| Compound | Space group | System | Functional | Remark | Result |
|---|---|---|---|---|---|
| Sr2TaNO3 | Cmcm | (010) plane strained biaxially by -2.4% | DFT (r2SCAN) | doubtful: two programs disagree under PBEsol | energy relative to the unstrained cell 15.16 meV/atom |
| Cd3STe2 | Imm2 | (001) plane strained biaxially by -3% | PET-OMAD-S+D3(BJ) (machine-learned potential) | - | energy relative to the unstrained cell 7.162 meV/atom; mean in-plane stress, positive in tension -1.301 GPa |